Simulation summary

- Mg8Hg4Ti8O11 (P-3m1), (0001) surface: DFT-r2SCAN (remark: on (0001), next to Hg) energy barrier for dissociating gaseous H2 on the surface (r²SCAN) 2.09 eV, transition-state energy ETS for dissociative adsorption of H2 (r²SCAN) 2.09 eV, DFT-r2SCAN energy of side-by-side H2 dissociation products 1.65 eV
- lithium manganese(III) oxide (LiMnO2) (I41/a): r2SCAN+U K0 116 GPa
- zinc molybdate (ZnMoO4) (C2/m): DFT-r2SCAN mass per unit volume 4.65 g cm⁻³, E_coh per atom 5.05 eV per atom; vs measured: ZnMoO4 (P-1): density = 4.34 g/cm³
- titanium aluminum boride (Ti7Al3B20) (P6/mmm): DFT-r2SCAN volume per atom 8.5 Å3/atom
- KSr4SiS4 (Pban): DFT-r2SCAN calculated E_gap 0.82 eV
- (11-20)-oriented EuHg7Zn8Se8S8 surface (R3m): r2SCAN+rVV10 surface energy per unit area 0.44 J/m2
- tungsten rhenium aluminum silicide (WReAlSi3) (Amm2): DFT-r2SCAN modulus of rigidity (G) 189 GPa, E 446 GPa
- strontium zirconium nitride (SrZr2N3) (P-3m1), (01-13)-oriented surface: DFT-PBEsol E_vac − EF 2.29 eV
- NaCaSbO4 (P21/c): DFT-HSE06 calculated E_gap 4.60 eV
- ZrTi3O8 (P2/c): DFT-r2SCAN heat of formation -3.43 eV per atom
- B20 RhSi (P213), (201) surface: DFT-r2SCAN E_vac − EF 4.88 eV
- Na2Si2O3Se2 (C2): DFT-r2SCAN mass per unit volume 2.76 g cm⁻³, E_coh per atom 4.86 eV per atom
- cesium sodium lutetium oxide (CsNa2Lu7O12) (C2/m): DFT-r2SCAN volume per atom 16.7 Å3/atom
- La6TeO12 (R-3): DFT-r2SCAN mass per unit volume 6.23 g cm⁻³, E_coh per atom 6.43 eV per atom
- Ag2SiTeO6 (R3): DFT-HSE06 calculated minimum direct band gap 2.49 eV, calculated Eg^SOC 2.43 eV
- Ti2Si (P6222): DFT-r2SCAN largest site-resolved magnetic moment 0.23 Bohr magnetons, magnetization 0.00 T, spin polarization ratio at the Fermi energy (absolute value) 2 %